First-principles data

We ran r2SCAN+rVV10 on polar orthorhombic (Pca21) ZrO2 with S on 1.56% of the anion sites (stress-free, Zr32O63S cell, uniform polarization reversal through the tetragonal structure) (remark: this method missed its lab check; probably an upper bound; real films switch at far lower fields) and found that its intrinsic Ec from the steepest slope of the path (forward) is 10.6 MV/cm and its intrinsic switching field from the maximum slope of the energy path, backward is 10.6 MV/cm.

When Si3Ge (P-4m2) with Bi on 1.56% of the Ge sites (1.9×10²⁰ cm⁻³) (ordered alloy, periodic array of neutral dopants, at the undoped r2SCAN lattice, no spin-orbit coupling) is calculated with LAK on r2SCAN geometries (remark: not checked against measurements), the zone-folding-corrected Fermi velocity ratio vF(doped)/vF(undoped band) is 0.98, the Bloch spectral weight of the unfolded band at the Fermi level EF is 77 %, the bismuth admixture in the band at the Fermi energy is 6.3 % and the Fermi-surface band character from the original atom on the dopant site, before substitution is 0.6 %.

When N at a vacancy of Ni near Ni on Si's site in NiSi (Pnma, No. 62) is calculated with RPBE + defect scattering theory (remark: not checked against measurements; another form has nearly the same energy), the direction-averaged residual resistivity per atomic percent in the dilute limit is 34.8 μΩ cm per at.%.

We ran ωB97M-V/SMD//B3LYP-D4 on the second transition state in the aqueous cleavage of the Si-Si bond of SiF3-SiH2F (a cluster model of silicon) by F⁻ (3 further explicit waters, etchant at 1 mol/L, associative path; at this point: Si-O forms) and found that its WBI of the Si–Si bond to the leaving group is 0.85, its IAO atomic charge at the Si centre is 1.65 e, its q_IAO(leaving Si) is 0.78 e and its bond order (Wiberg) of the nascent Si–O bond is 0.15.

When Li-Ta co-doped wurtzite GaN with 4.17% Li and 4.17% Ta on the cation sites (stress-free, one quasi-random Ga44Li2Ta2N48 cell, lowest unconstrained path found for polarization reversal in 48 formula units) is calculated with HSE06 on r2SCAN+rVV10 geometries (remark: not checked against measurements), the ferroelectric switching barrier is 95.5 meV per formula unit.

We ran harmonic transition-state theory on optB88-vdW//rev-vdW-DF2 on the reaction CH4* → CH3* + H* on Si-terminated tetragonal MoSi2(112) precovered with 6.5 CH3 per nm² (1.24 nm² cell) (remark: the same calculation in rev-vdW-DF2 missed its lab check on clean surfaces' barriers; the surface itself rearranges; the layer rearranges into a higher form than its reference, and a lower one may exist; an adsorbed state may be short-lived; the layer has a lower arrangement that the search missed; may include a further rebuilding of the surface) and found that its log10 of the reverse rate coefficient in s⁻¹ per surface site at 300 °C, for unit coverages of the reacting species is 1.1.

When NH2O⁻-mediated Si–Ge bond scission in the SiGe model cluster Si(GeH3)2(OH)-GeH3 in water (3 further explicit waters, etchant at 1 mol/L, associative path) is calculated with PBE0-D3(BJ)/SMD//B3LYP-D4 (remark: this method missed its lab check; ωB97M-V's barriers for Ge and SiGe are far above those from measured etch rates), the free energy of activation ΔG_act (25 °C, max. rise from reactants or any prior minimum) is 45.4 kJ mol⁻¹ and the log10(k_Eyring/s⁻¹) per bond at 25 °C with 1 mol/L etchant is 4.8.

We ran DFT-HSE06 on the Fe_Zn defect in zinc-blende ZnSe (net spin 5 μB at charge +1 and 4 μB at charge 0) (remark: such barriers missed their lab check, and real ones can be far lower) and found that its classical hole-capture energy barrier from the crossing of the configuration-coordinate curves, initial charge 0 is 0.00 eV and its hole capture barrier from Marcus theory (initial charge state 0) is 0.00 eV.

We ran r2SCAN+rVV10 on the reaction O-Ga(NMe2)2* + H2O → O-Ga(NMe2)(OH)* + HNMe2 (co-reactant's ligand exchange; following O-H* + Ga(NMe2)3 → O-Ga(NMe2)2* + HNMe2; the grafted Ga is bonded to one O and one OH of the surface) on hydroxylated wurtzite ZnO(0001), with 5.6 bridging OH per nm² (1.08 nm² cell) (remark: the polar slab has an unscreened field) and found that its transition-state interatomic distance of the H–N bond made in the reaction is 1.29 Å, its transition-state interatomic distance of the Ga–O bond made in the reaction is 2.19 Å, its d(O–H) at the TS (bond cleaved) is 1.22 Å, its d(Ga–N) at the TS (bond cleaved) is 2.02 Å and its lower-bound estimate of the transition structure's imaginary frequency is 883 cm^-1.

When Hf on In's site next to a vacancy of O in bixbyite In2O3 (Ia-3) (on the In site with 6 O neighbours at a mean 2.19 Å, net spin 1 μB at charge +2 and 0 μB at charge +1) is calculated with DFT-r2SCAN (remark: the pair isn't bound at some charges; the host also self-traps holes; such values missed their lab check), the luminescence band width at 0 K for capture of a hole by the defect with charge +1 is 0.38 eV.

When a shorted capacitor of tetragonal (P4mm) PbZr0.5Ti0.5O3 (001) between Ir-ended IrAl(001) electrodes (16 cation planes thick, ending in (Zr,Ti)O2 below and PbO above, ordered alloy, CsCl-type IrAl strained to fit the film, abrupt single-domain model, at the bottom electrode) is calculated with RPBE on r2SCAN+rVV10 geometries (remark: the same calculation in r2SCAN+rVV10 missed its lab check; the electrode is strained by up to 5.7%; sensitive to the k-mesh; carriers spilled into the film in r2SCAN+rVV10, so barriers and fields reflect a pinned band edge, not the interface; includes any change in the interface's bonding), the n-type Schottky barrier for P away from the electrode relative to P toward it is 1.33 eV.

We ran RPBE//rev-vdW-DF2 on the reaction Al(MeCp)(CH3)2* → Al(CH3)2* + (MeCp)* on Al-terminated D023-ZrAl3(110) (remark: this method puts whole depositions too far uphill) and found that its reaction energy with each species adsorbed separately is -0.52 eV.